VNiP (P-62m), neutral point defect v_V, 27-atom supercell by SCAN+rVV10 => density of states within about 0.4 eV of the Fermi level 0.758 states/eV per atom